First-principles data

r2SCAN+rVV10 gives FePd₃Au (#63) a near-Fermi-level density of states (DOS, window half-width ≈ 0.2 eV) of 0.481 states/eV per atom, a spin polarization near EF of -45.92 % and a maximum local spin moment of 3.561 μ_B.
r2SCAN predicts that Ba₂Ag₄CuGe₃ (#115) (biaxial ε∥ = +0.5%, (001) plane) has a R(589 nm) of 56.03 %, a RI at 589 nm of 2.114, an extinction coefficient κ (λ = 589 nm) of 3.087, a RI at 193 nm of 1.227 and an extinction coefficient κ (λ = 193 nm) of 1.734.
HSE06 predicts that W₃PtS₆Se₂ (#156) (remark: doubtful: it includes the strain energy of another functional's geometry) has an enthalpy of formation of -0.39 eV per atom.
HSE06 predicts that Li₆UO₆ (hexalithium uranate) (#166) has a calculated energy band gap of 4.12 eV.